DFT results

compound & symmetry & system & method & remark & result \\
\hline
2H-WSe₂ & P6₃/mmc & C(Se) defect & HSE06 & a further charge may be stable & maximum stable charge state 0.00 e; minimum stable charge q_min -1 e \\
gas-phase dissociative electron attachment e⁻ + ZnEt(nPr) → ZnEt + nPr⁻ & - & - & B2GP-PLYP-D3(BJ)//ωB97X-D3(BJ) & not checked against measurements & thermodynamic energy threshold E_thr at 0 K 2.92 eV \\
the reaction Al(C2H5)I* → AlI* + C2H5* on Al-terminated Al3Ta(110) & - & - & harmonic transition-state theory on optB88-vdW//rev-vdW-DF2 & the same calculation in rev-vdW-DF2 missed its lab check on barriers; the surface itself rearranges; the saddle has no imaginary mode on a rigid slab & log10 of the reverse rate constant in s⁻¹ at 300 °C, per site at unit coverages 9.8 \\
amorphous form of InGaZnO₄ & - & Zn atom (neighbours O at 1.97, 2.06, 2.07, 2.15 and 2.30 Å; H at 2.00 Å; nearest metal Zn at 2.73 Å; 2.0 Å from the defect) at interstitial H (charge 0; as H on metal; nearest metals Zn at 1.7 Å, Zn at 2.0 Å, Ga at 2.7 Å, Zn at 2.9 Å and In at 3.2 Å) & LAK on r²SCAN geometries & a learned potential made the glass; this form is never the stable one in HSE06 & s-orbital spin population in the atom's PAW sphere -0.004 electrons; p-electron spin moment of the atom within its PAW sphere 0.001 electrons; d-projected spin population within the atomic PAW sphere 0.025 electrons \\
a-In–Ga–Zn–O with cation ratio In:Ga:Zn = 3:1:2 & - & O atom (bonded to 3 In and 1 Zn at 2.00 to 2.33 Å), defect-free, quenched sample 3 & r2SCAN & such values missed their lab check; a learned potential made the glass & C_Q(¹⁷O) -2.10 MHz; EFG tensor asymmetry 0.79 \\
gas-phase reaction Sn(iPrCp)2 → Sn(iPrCp) + iPrCp & - & - & a collision-limit estimate on CCSD(T)//PBE0-D3(BJ) & not checked against measurements & upper limit of log10 k∞ (k∞ in s⁻¹) at 200 °C -9.3; upper limit of log10 k∞ (k∞ in s⁻¹) at 300 °C -3.9; upper limit of log10 k∞ (k∞ in s⁻¹) at 400 °C -0.1 \\
diamond cubic Si & Fd-3m & interstitial Li next to interstitial O, charge +1, Cs symmetry, local vibrational mode: the 4th highest of 4, mostly of atoms other than the defect's O and Li & r2SCAN & - & kinetic energy distribution (KED) fraction for one silicon atom 2.51 Å from the defect's lithium 0.38; fraction of the mode's kinetic energy on a nearby Si atom 0.24; kinetic energy distribution (KED) fraction for the Li atom in the defect 0.04; kinetic energy distribution (KED) fraction for one silicon atom 1.65 Å from the defect's oxygen 0.04 \\
Si-Si bond cleavage in Si(SiH₃)₂(OH)-SiH₃ (a cluster model of silicon) by F⁻ in aqueous solution & - & 6 further explicit waters, etchant at 1 mol/L, an alternative to the lowest path found, associative path & LC-ωPBE-D3(BJ)/SMD//B3LYP-D4 & this method missed its lab check & Gibbs free energy barrier at 25 °C (largest rise from the reactants or any preceding minimum) 87.7 kJ/mol \\
vacancy-compensated Ca-doped Pca2₁ Hf₀.₅Zr₀.₅O₂, Ca on 3.12% of cation sites and vacancies on 1.56% of O sites & - & (001) film at -2% biaxial strain, one quasi-random Zr16Hf15CaO63 cell & r2SCAN & not checked against measurements & average low-frequency dielectric constant at constant strain 22.1; out-of-plane static dielectric constant at fixed strain 24.6; orientationally averaged ε_∞ 4.82; long-axis (a) static dielectric constant, strain-clamped 19.2; clamped static relative permittivity along b 22.6; ε_cc(0) at fixed strain, c being the polar axis 24.6 \\
elementary step CH₂C* + * → CHC* + H* on Mo(321) & - & - & harmonic transition-state theory on rev-vdW-DF2 & this method missed its lab check on barriers & log10 of the forward rate coefficient in s⁻¹ at 200 °C 9.6; log10 of the forward rate coefficient in s⁻¹ at 300 °C 10.3; log10 of the forward rate coefficient in s⁻¹ at 400 °C 10.7; log10 of the reverse rate constant in s⁻¹ at 300 °C, per site at unit coverages 3.0 \\
Au adatom on free-standing monolayer 2H-WS₂ & - & - & HSE06 & a charge is only barely stable; such values missed their lab check & (0/−) acceptor level above the valence band 2.29 eV; (0/−) acceptor level below the conduction band 0.07 eV; (0/-1) transition level referenced to vacuum -3.82 eV \\
F-terminated α-Al₂O₃(0001) (10.2 F/nm²) & - & reaction Al* + CO(g) → Al(CO)* at a top Al atom (originally bonded to 3 F and 3 O), in a rebuilt form of the surface, 1.37 nm² cell & r²SCAN+rVV10 & not checked against measurements; the starting site has a lower form; the surface has many rebuilt forms, and lower ones may exist & reaction energy of the ligand's uptake -0.91 eV \\
low quartz (SiO₂) & - & P(Si)–Oᵢ pair, charge +1, C1 symmetry, local vibrational mode: the highest of 2, shared by the defect's P and O, in a phonon gap & HSE06 at r²SCAN's lattice & its lab check passed, but had no case like this & ω_harm 1085 cm⁻¹ \\
gas-phase dissociative electron attachment e⁻ + CHF2CH2 → CH2=CF2 + H⁻ & - & parent molecule: 2,2-difluoroethyl radical & PBE0-D3(BJ)//ωB97X-D3(BJ) & not checked against measurements & thermodynamic energy threshold E_thr at 0 K 0.95 eV \\
Mo(NH2)Cp adsorbed on Mo/N-terminated β-Mo2N(001) & - & - & rev-vdW-DF2 & - & shortest bond from adsorbate Mo to surface Mo 2.69 Å; nearest-neighbour C_ads–Mo_surf distance 2.45 Å; nearest-neighbour H_ads–Mo_surf distance 2.12 Å; nearest-neighbour N_ads–Mo_surf distance 2.14 Å; longest Mo-C bond length in the adsorbate 2.35 Å; length of the longest C-C bond within the adsorbed species 1.45 Å \\
gaseous TaCl4(OPh) & - & - & PBE0-D3(BJ) & - & dipole moment of the molecule, μ 3.85 D; HOMO level -7.36 eV; calculated E_LUMO − E_HOMO 4.54 eV; E_ZPE 263.7 kJ/mol; absolute entropy at 298 K (standard state) 509 J/(mol K); harmonic ν̃ of the most intense IR band 1311 cm⁻¹ \\